According to r2SCAN, ordered Cs0.5Na0.5H in P4/nmm has a shear modulus of 6.8 GPa and a Young modulus of 18 GPa.
At the r2SCAN level, Y3Ni3BiSb2 in Imm2 shows a ΔEf of -0.91 eV/atom.
At the HSE06 level, NaBaTeF in P4/nmm shows a calculated bandgap energy of 3.56 eV.
According to r2SCAN+rVV10, CsMoI4 in C2/m has a ΔEf of -0.80 eV/atom.